Computed values

Pa2ScB6C3 (P6/mmm) by DFT (r2SCAN) => reflectance at a wavelength of 450 nm 40 %, reflectance at a wavelength of 550 nm 45 %, reflectance at a wavelength of 633 nm 47 %, reflectance at a wavelength of 650 nm 46 %
NaBrF2 (P6_3/mmc, #194) by hybrid DFT (HSE06) => theoretical band-gap energy 3.1 eV
Hf2GaN (R-3m, #166) by DFT (r2SCAN) => real dielectric function ε_1(633 nm) -0.38, ε_2 at 633 nm 24
Zn2ZrF8 (C2/m, #12) by DFT (r2SCAN) => volume 13 Å3/atom
CaLaSbTe (R3m) by r²SCAN+rVV10 => mean Ca Bader volume 15.2 Å³, mean La Bader volume 24.1 Å³, mean Sb Bader volume 47.9 Å³, mean Te Bader volume 47.9 Å³
Sc7Pt3 (P6_3mc, #186) by DFT (r2SCAN) => density of states at the Fermi level with spin-orbit coupling 1.19 per eV per atom, binding energy per atom relative to free atoms (SOC included) 5.22 eV/atom
Ba2AgAu4Ge3 (P-4m2, #115) by DFT (r2SCAN) => free-carrier plasma frequency 4.05 eV, RMS Fermi velocity 5.88 ×10⁵ m/s, resistivity–mean free path product (ρλ) 18.7 ×10⁻¹⁶ Ω m², plasma frequency along the direction where it is lowest 3.04 eV, highest plasma frequency ω_p in any direction 4.47 eV, product of bulk resistivity and mean free path (ρ_0λ) along the optimal axis 15.0 ×10⁻¹⁶ Ω m²
Ba3Pt3Ga (C2/m, #12) by DFT (r2SCAN) => Ba 5p orbital occupancy per atom 6.0, centroid of the occupied Ba 5p PDOS (E_F = 0) -13.84 eV, Pt 5d orbital occupancy per atom 9.3, centroid of the occupied Pt 5d PDOS (E_F = 0) -2.79 eV, Ga 4s orbital occupancy per atom 1.5, centroid of the occupied Ga 4s PDOS (E_F = 0) -6.46 eV
SrAuGa2Ge (Imm2, #44) by DFT (r2SCAN) => Ge 4s orbital occupancy per atom 1.5, centroid of the occupied Ge 4s PDOS (E_F = 0) -8.23 eV, Ge 4p orbital occupancy per atom 2.9, centroid of the occupied Ge 4p PDOS (E_F = 0) -3.24 eV
LaAuIn2 (Cmcm, #63) by DFT (r2SCAN) => bare Drude plasma energy 3.24 eV, lowest principal unscreened plasma frequency 3.05 eV, energy of the lowest-lying plasmon 12.01 eV, quasi-static Q_LSPR (−ε_1/ε_2) at 633 nm 0.05, percentage of solar radiation absorbed by an opaque slab 41 %, daylight transmittance of a 10 nm film 18 %
YPu2F8 (C2/m, #12) by r²SCAN+U => F 2p orbital occupancy per atom 5.5, centroid of the occupied F 2p PDOS (E_F = 0) -7.81 eV
TlEu2Se3 (Immm, #71) by r²SCAN+rVV10 => Tl 6s orbital occupancy per atom 1.8, centroid of the occupied Tl 6s PDOS (E_F = 0) -4.52 eV, Tl 6p orbital occupancy per atom 1.1, Eu 5d orbital occupancy per atom 1.5, Eu 4f orbital occupancy per atom 6.7, centroid of the occupied Eu 4f PDOS (E_F = 0) -0.35 eV